Computed values

vacancy-ordered double perovskite Br6Cs2Pd, species: Pd, start: crystal by optB86b-vdW -> energy to give off solid Pd 1.55 eV per Pd atom, mass fraction released as Pd in the first step 12.5 %